With r2SCAN, we obtain for monoclinic Cd2 Hg1 S4 Zn1 [Pc] (superlattice, 2/2 stacking) a m_h* (harmonic average over directions) of 0.300 m₀.
With HSE06, we obtain for trigonal Na2 S1 Se1 Sr1 [P3m1] (superlattice, 1/1 stacking) a m_h* (harmonic average over directions) of 0.901 m₀.
Calculations on tetragonal O4 Sn1 Zr1 [P-421m] (superlattice, 2/2 stacking) with HSE06 yield a m_h* (harmonic average over directions) of 1.680 m₀.
Calculations on GeZrO3 [R3m] with r2SCAN yield a m_h* (harmonic average over directions) of 1.552 m₀.
Calculations on CsKCAs2 [C2/m] (4 + 4 superlattice) with PBEsol (remark: doubtful) yield a m_h* (harmonic average over directions) of 1.069 m₀.
With PBEsol+D3(BJ), we obtain for Cu2C2N2SeS [Pc] (2 + 2 superlattice) a m_h* (harmonic average over directions) of 0.656 m₀.
With PBEsol, we obtain for orthorhombic Be1 Cd2 S1 Se2 [Imm2] a m_h* (harmonic average over directions) of 0.262 m₀.
Calculations on monoclinic Al1 K2 Rh1 S3 Se1 [Cm] (superlattice, 2/2 stacking) with PBEsol yield a m_h* (harmonic average over directions) of 1.212 m₀.